Q: What does DFT (r2SCAN) give for an extra C atom in amorphous Ti42Si8N50 (in one cell, at the most stable site, with nearby atoms Si 1.89, Si 1.91, Si 1.93, Si 1.94 Å away) (remark: a learned potential made the glass)?
A: The lowest of the three C vibrational frequencies with host atoms fixed is 523 1/cm, the intermediate of the three vibrational eigenfrequencies of the C atom in a static host is 631 1/cm and the C vibrational frequency (frozen host, highest of three modes) is 704 1/cm.

Task: estimate the DFT (r2SCAN) result for an Be atom dissolved interstitially in amorphous TaN (inserted into the largest voids, then relaxed, average over sites) (remark: not checked against measurements; a learned potential made the glass).
Answer: formation energy with μ_Be = E(bulk Be) -0.37 eV

Task: estimate the HSE06 on r2SCAN+rVV10 geometries result for monoclinic (P21/c) Hf0.5Zr0.5O2 with La on 6.25% of the cation sites, Y on 6.25% of the cation sites and compensating vacancies on 3.12% of the O sites (stress-free, one quasi-random Hf14Zr14La2Y2O62 cell) (remark: not checked against measurements).
Answer: highest occupied electronic level measured from that of the polar Pca2_1 structure, with energies lined up at the anions 0.08 eV and CBM relative to the polar Pca21 phase's CBM, anion-aligned -0.34 eV

Task: estimate the LAK ΔSCF on r2SCAN geometries result for an O atom (of a hydroxyl; neighbours Zn at 2.08 Å (which has 4 O), In at 2.17 Å (5 O), In at 2.31 Å (5 O); H at 1.009 Å; 1.01 Å from the defect) at interstitial H (charge +1; as a hydroxyl; nearest metals Zn at 2.4 Å, In at 2.5 Å, In at 2.6 Å, In at 2.7 Å and In at 2.7 Å) in amorphous mixed oxide of indium, gallium and zinc in the atomic proportions 4:1:1 (remark: a learned potential made the glass; without the cell's charged background, about 0.2 eV higher per unit of positive charge).
Answer: O 1s binding energy relative to the average for oxygen in the defect-free film 1.31 eV

Q: What does r2SCAN-D4//ωB97X-D3(BJ) give for gaseous SnF2Br (name: bromodifluorotin) (remark: not checked against measurements)?
A: The ionization energy without geometry relaxation is 10.18 eV, the adiabatic ionisation potential (AIP) is 9.38 eV, the VEA is 3.25 eV, the electron affinity (adiabatic) is 3.94 eV and the first VDE of the corresponding monoanion is 4.28 eV.

Q: What does ωB97M-V//ωB97X-D3(BJ) give for dissociative ionization of gaseous Zr(OH)4 to Zr(OH)3⁺ + OH + 2e⁻ by electron impact (remark: not checked against measurements)?
A: The thermochemical threshold at 0 K is 11.71 eV.

Q: What does ωB97M-V//ωB97X-D3(BJ) give for the gas-phase dissociation GeMeI2 → GeMeI + I (remark: not checked against measurements)?
A: The bond dissociation energy (BDE) at 0 K is 1.35 eV.

Q: What does r2SCAN+rVV10 give for rearranged OH-terminated amorphous InGaZnO4 with 0.9 OH/nm² replaced by Cl (A = 1.16 nm² per surface cell) (remark: from a provisional projection; one patch of a glass that a learned potential made)?
A: The mean Cl-In ICOHP for added chlorine bonded to 1 In is -5.31 eV and the ICOBI-derived mean bond order of Cl–In bonds formed by added Cl having 1 In in the first coordination shell is 0.71.

Task: estimate the DFT-PBEsol result for the palladium mercury arsenide Pd5HgAs (P4/mmm) (structure optimized with r2SCAN).
Answer: ρ₀λ product along a (constant mean free path approximation) 14.3 ×10⁻¹⁶ Ω m², product of bulk resistivity and electron mean free path for current along c, with constant mean free path 12.3 ×10⁻¹⁶ Ω m² and ρ×λ figure of merit (constant mean free path, from the isotropic average of the conductivity tensor) 13.6 ×10⁻¹⁶ Ω m²

Q: What does DD-RSH-CAM give for a Cr substitutional on Zr in ferroelectric orthorhombic zirconium oxide (remark: a charge may not be stable; the carriers may be the host's own; this method missed its lab check)?
A: The lower limit of the stable charge states is -3 e.

Q: What does CCSD(T)//ωB97X-D3(BJ) give for the reaction CH3CF3(g) + e⁻ → CF3CH2(g) + H⁻(g) (parent molecule: 1,1,1-trifluoroethane) (remark: not checked against measurements)?
A: The thermochemical threshold at 0 K is 3.78 eV.

Task: estimate the HSE06 on r2SCAN geometries result for an O atom (bonded to 4 Zn; 3.14 Å from the defect) at an O vacancy holding two H (charge +2; as one H on metal and a hydroxyl; the missing O was bonded to 2 Ga and 2 Zn; nearest metals Ga at 1.8 Å, Zn at 2.6 Å, Zn at 2.9 Å, Ga at 3.0 Å and Zn at 3.1 Å) in amorphous gallium zinc oxide with an atomic Ga:Zn ratio of 1:1 (remark: such values missed their lab check; a learned potential made the glass).
Answer: ¹⁷O quadrupolar coupling constant C_Q 1.76 MHz